the reaction [CH3][N]1[SiH]2[N]([CH3])[C]12[CH3]* → cyclo[C(CH3)(NCH3)N(CH3)SiH]* on Ir(111) was studied in rev-vdW-DF2 (remark: this method missed its lab check; it probably has a faster way to split; further bonds break past the saddle; the top lies below the separated reactants or products), where its ETS − E(gas-phase reactant) equals -3.62 eV.
Within optB88-vdW//rev-vdW-DF2, ligand loss on Ru(0001) (Ru(acac)3* → Ru(acac)2* + acac*) (acac: acetylacetonate) (remark: the same calculation in rev-vdW-DF2 missed its lab check; DFT didn't follow the whole path) is found to have an ETS − E(gas-phase reactant) of -2.86 eV.
Cl transfer to the surface (MoOCl4* → MoOCl3* + Cl*) on the Si-terminated (112) slab of tetragonal MoSi2 with a preadsorbed O layer of 12.1 atoms nm⁻² (in-plane cell area 1.24 nm²) was studied in RPBE//rev-vdW-DF2 (remark: the layer has a lower arrangement that the search missed; the surface itself rearranges; may include a further rebuilding of the surface; any barrier to entering the layer is left out; the top lies below the separated reactants or products), where its ETS − E(gas-phase reactant) equals -0.58 eV.
Within RPBE//rev-vdW-DF2, cleavage of iodine from surface-bound SiCl2I2, with SiCl2I and I both staying adsorbed, on C54-TiSi2(111) terminated by silicon is found to have an ETS − E(gas-phase reactant) of 0.65 eV.
the surface reaction SiH2Cl2(ads) → SiHCl2(ads) + H(ads) on Co/Si-terminated CoSi(100) initially covered with 8.5 Cl adatoms per nm² (in-plane cell area 1.17 nm²) was studied in rev-vdW-DF2 (remark: this method missed its lab check on clean surfaces' barriers; the surface itself rearranges; getting through the layer probably has a higher barrier; the top lies below the separated reactants or products), where its ETS − E(gas-phase reactant) equals 0.54 eV.
Within optB88-vdW//rev-vdW-DF2, dissociation of adsorbed SiH3OC(CH3)(CHC(CH3)(O)) into acac* and SiH3* on Co(0001) (acac: acetylacetonate) (remark: the same calculation in rev-vdW-DF2 missed its lab check; the path may rise further; it probably has a faster way to split; only an estimate, as no saddle converged; further bonds break past the saddle) is found to have an ETS − E(gas-phase reactant) of -0.92 eV.
Within r²SCAN+rVV10//rev-vdW-DF2, MoOCl4* → MoCl4* + O* on Mo(110) precovered with 10.7 Si/nm² (in-plane cell area 1.12 nm²) (remark: the same calculation in rev-vdW-DF2 missed its lab check on clean surfaces' barriers) is found to have an ETS − E(gas-phase reactant) of -2.90 eV and a transition-state energy relative to that on the clean surface, both referenced to the gas phase of 3.71 eV.
Within RPBE//rev-vdW-DF2, the dissociation of adsorbed CH3N(CH3)CH2C(CH3)O into adsorbed CH3CCH2N(CH3)CH3 and O on the Al/Ni-terminated NiAl(110) surface is found to have an ETS − E(gas-phase reactant) of 0.73 eV.
CH3CH(CH3)CH(CH3)CH3* → CH3CH(CH3)C(CH3)CH3* + H* on the Al-terminated RuAl(100) surface was studied in RPBE//rev-vdW-DF2, where its ETS − E(gas-phase reactant) equals 2.33 eV.
Within RPBE//rev-vdW-DF2, the dissociation of adsorbed Mo(CO)6 into adsorbed Mo(CO)5 and CO on the Si-terminated Mo3Si(110) surface is found to have an ETS − E(gas-phase reactant) of 2.02 eV.
Within rev-vdW-DF2, the reaction Al(hfac)I2* → AlI2* + hfac* on Al-terminated θ-CuAl2(001) (hfac: hexafluoroacetylacetonate) (remark: this method missed its lab check) is found to have an ETS − E(gas-phase reactant) of -2.30 eV.
the reaction SiHF3* → SiHF2* + F* on W(110) was studied in RPBE//rev-vdW-DF2 (remark: it probably has a faster way to split; the saddle is mainly another motion than the bond's breaking), where its ETS − E(gas-phase reactant) equals 0.78 eV.
the reaction Rh(acac)(cod)* → Rh(acac)* + cod* on Rh(111) (acac: acetylacetonate, cod: 1,5-cyclooctadiene) was studied in RPBE//rev-vdW-DF2 (remark: the path may rise further; only an estimate, as no saddle converged), where its ETS − E(gas-phase reactant) equals 2.54 eV.
Within optB88-vdW//rev-vdW-DF2, the decomposition of adsorbed Al(CH3CH(CH2)CH3)2Cl to adsorbed Al(CH3CH(CH2)CH3)2 and adsorbed Cl on IrAl(110) terminated by both Al and Ir (remark: the same calculation in rev-vdW-DF2 missed its lab check; the saddle has no imaginary mode on a rigid slab; the saddle is mainly another motion than the bond's breaking) is found to have an ETS − E(gas-phase reactant) of -2.07 eV.
Within RPBE//rev-vdW-DF2, the reaction Zn(C2H5)(dmap)* → Zn(dmap)* + C2H5* on Cu(111) (dmap: 1-dimethylamino-2-propoxide) is found to have an ETS − E(gas-phase reactant) of 0.74 eV.
Within RPBE//rev-vdW-DF2, the reaction SiBr3CH3* → SiBr2CH3* + Br* on Si-terminated TaSi2(10-12) is found to have an ETS − E(gas-phase reactant) of 0.93 eV.
the formation of 2 SiH3* from adsorbed Si2H6 on the Si-terminated (011) facet of PtSi (axis lengths c > a > b) was studied in RPBE//rev-vdW-DF2, where its ETS − E(gas-phase reactant) equals 0.95 eV.
Within RPBE//rev-vdW-DF2, the reaction Rh(acac)3* → Rh(CH3C(O)CHC(CH2)O)(acac)2* + H* on Si-terminated MnP-type RhSi(011) (axes b < a < c) (acac: acetylacetonate) (remark: the barrier may be too low, as DFT didn't follow the whole path) is found to have an ETS − E(gas-phase reactant) of 1.98 eV.